First-principles data

Calculations on a Co_{Fe} center in FePd₃ (space group P6₃/mmc, no. 194) (1/6 substitution) with PBEsol yield a lattice constant a of 5.428 Å, a lattice constant c of 4.380 Å, a mean distance from the doped site to its 12 nearest neighbours of 2.694 Å and a change in volume per atom of -0.263 %.